formula  symmetry  system  functional  DOS within ~0.2 eV of EF [states/eV per atom]
Ti2RuSi2  -  (100) film, about 9 Å thick (on the ordered crystal's own axes), with Hf for the outermost Ti  MS1  0.564
Zr4N (zirconium nitride)  Cmce, #64  (110) slab, 8.4 Å thick  r2SCAN+rVV10  1.034